* intermetallic Pt7Ag4 [C2/m], (001) facet, film thickness 13.4 Å: r2SCAN+SOC work function Φ 5.44 eV
* vanadium indium fluoride (VInF3) [C2/m], (110) facet, film thickness 11.1 Å: r2SCAN+D3(BJ)-ATM work function Φ 4.04 eV
* zirconium copper telluride (Zr6CuTe2) [P-62m], (10-10) facet, film thickness 13.1 Å: PBEsol work function Φ 3.65 eV
* intermetallic TiPdZnAl [F-43m], (110) facet, film thickness 10.9 Å: HSE06 work function Φ 4.42 eV